Calculated properties

amorphous In-Ga oxide (In:Ga = 1:5), O atom (bonded to 3 Ga; 2.86 Å from the defect) at an O vacancy (charge 0; the missing O was bonded to 1 In and 2 Ga; nearest metals Ga at 1.5 Å, Ga at 1.7 Å, In at 2.2 Å, Ga at 3.5 Å and Ga at 3.6 Å)
functional: HSE06 on r²SCAN geometries
remark: such values missed their lab check; a learned potential made the glass
quadrupole coupling C_Q of ¹⁷O: 6.97 MHz

amorphous In-Ga-Zn-O (In:Ga:Zn = 1:2:1), O atom (bonded to 2 Ga and 1 Zn; to 3 Ga and 1 Zn without the defect; 2.26 Å from the defect) at an O vacancy (charge +2; the missing O was bonded to 1 In, 2 Ga and 1 Zn; nearest metals In at 2.2 Å, Ga at 2.3 Å, Ga at 2.3 Å, Zn at 2.4 Å and Ga at 3.2 Å)
functional: HSE06 on r²SCAN geometries
remark: such values missed their lab check; a learned potential made the glass; includes a lasting rearrangement of the glass
quadrupole coupling C_Q of ¹⁷O: 5.55 MHz

amorphous In2O3, O atom (bonded to 3 In; 2.86 Å from the defect) at an O vacancy holding two H (charge +2; as one H on metal and a hydroxyl; the missing O was bonded to 4 In; nearest metals In at 2.1 Å, In at 2.1 Å, In at 2.4 Å, In at 2.6 Å and In at 3.5 Å)
functional: r²SCAN
remark: such values missed their lab check; a learned potential made the glass
quadrupole coupling C_Q of ¹⁷O: -5.23 MHz
field-gradient asymmetry η: 0.65

amorphous In-Ga oxide (In:Ga = 1:2), O atom (bonded to 1 In and 2 Ga; 2.75 Å from the defect) at an O vacancy (charge 0; the missing O was bonded to 1 In and 2 Ga; nearest metals Ga at 1.5 Å, In at 1.5 Å, Ga at 2.5 Å, Ga at 3.3 Å and In at 3.4 Å)
functional: LAK on r²SCAN geometries
remark: such values missed their lab check; a learned potential made the glass
quadrupole coupling C_Q of ¹⁷O: 4.64 MHz

amorphous In-Ga-Zn-O (In:Ga:Zn = 1:3:2), O atom (bonded to 1 In and 2 Zn at 1.88 to 2.07 Å), defect-free, quenched sample 8
functional: HSE06 on r²SCAN geometries
remark: such values missed their lab check; a learned potential made the glass
quadrupole coupling C_Q of ¹⁷O: 5.62 MHz

amorphous In-Ga-Zn-O (In:Ga:Zn = 1:1:4), O atom (bonded to 1 In and 3 Zn at 1.95 to 2.48 Å), defect-free, quenched sample 6
functional: HSE06 on r²SCAN geometries
remark: such values missed their lab check; a learned potential made the glass
quadrupole coupling C_Q of ¹⁷O: -1.77 MHz

amorphous In-Zn oxide (In:Zn = 5:1), O atom (bonded to 4 In at 2.14 to 2.26 Å), defect-free, quenched sample 5
functional: r²SCAN
remark: such values missed their lab check; a learned potential made the glass; the sign means little, as η is near 1
quadrupole coupling C_Q of ¹⁷O: -1.88 MHz
field-gradient asymmetry η: 0.98

amorphous In-Ga-Zn-O (In:Ga:Zn = 5:1:3), O atom (bonded to 1 In, 1 Ga and 1 Zn; 2.67 Å from the defect) at an O vacancy holding one H (charge +1; as H on metal; the missing O was bonded to 1 In, 1 Ga and 1 Zn; nearest metals Ga at 1.7 Å, Zn at 1.8 Å, In at 2.3 Å, Zn at 3.4 Å and In at 3.5 Å)
functional: r²SCAN
remark: such values missed their lab check; a learned potential made the glass
quadrupole coupling C_Q of ¹⁷O: 4.27 MHz
field-gradient asymmetry η: 0.51